## SrS in P6₃/mmc
HSE06 results
calculated band gap E_g: 3.74 eV
measured: SrS (face-centred cubic, Fm-3m): band gap = 4.3 eV

## ScAlN2 in P-4m2, -1% biaxial strain in the (001) plane
PBEsol results
remark: without LO-TO splitting
ω_max(Γ): 665 cm-1

## Mg2CdHgSe4 in Pm, +0.5% biaxial strain in the (100) plane
r²SCAN results
remark: without LO-TO splitting
ω_max(Γ): 294 cm-1

## IrRh₃ in P-6m2
HSE06 results
DOS near E_F (about ±0.2 eV): 1.237 states/eV per atom
average Fermi velocity: 4.609 10⁵ m/s

## Zr2PtNiGe2 in P-4m2, on the lattice of Ti2PtNiGe2
HSE06 results
calculated direct gap E_g,dir: 1.151 eV

## MnP-type NiSi in Pnma
HSE12s results
remark: doubtful: it relaxed to a cell whose proportions differ from the given one's by over 8%
DOS near E_F (about ±0.2 eV): 0.200 states/eV per atom

## Ru₂Ni in C2/c
HSE06 results
enthalpy of formation: 0.15 eV per atom

## Au₃Si in Pmmm
PBEsol results
calculated band gap E_g: 0.00 eV